Simulation summary

Formula, Space group, Case, Method, Remark, Mean Fermi velocity vF [×10⁵ m/s]
Ta-Pt compound TaPt₂, "Cmcm, No. 63", "structure relaxed with r2SCAN, axes chosen so that a > b > c", GGA-PBEsol, -, 5.69
cubic Laves phase LaOs₂, -, after r2SCAN structural relaxation, r²SCAN, -, 3.95
calcium rhodium boride Ca₃Rh₈B₆, "Fmmm, No. 69", "r2SCAN-relaxed structure, a < b < c", LAK, -, 4.93
Ba-Sn compound Ba₅Sn₃, "I4/mcm, No. 140", after r2SCAN structural relaxation, r²SCAN + SOC, "its Fermi surface is small, so slight doping could change this greatly", 2.55
rock-salt YSb, Fm-3m, r2SCAN structure, HSE, "without dispersion, so weakly bound layers or chains may lie too far apart", 7.44
TiSi2-type titanium digermanide, -, "r2SCAN-relaxed structure, a < b < c", LAK, -, 7.54
Li-Pd-Ga compound LiPdGa₂, "Fm3̄m, No. 225", after r2SCAN structural relaxation, r²SCAN + SOC, -, 12.0
MoAl12, Im-3, r2SCAN structure, GGA-PBEsol, -, 5.80